Simulation summary

When the aqueous equilibrium [Ce(H2PO4)(H2O)8]³⁺ + H2PO4⁻ ⇌ [Ce(H2PO4)2(H2O)7]²⁺ + H2O (ligand, in any protonation state: phosphate) is calculated with ωB97M-V/SMD//B3LYP-D4 with 12 explicit outer waters (remark: this method missed its lab check; the method's mean absolute error on like measurements is 2.5 log units), the log10 K_assoc at T = 25 °C is 6.5 and the standard reaction Gibbs energy at 25 °C is -37.3 kJ mol⁻¹.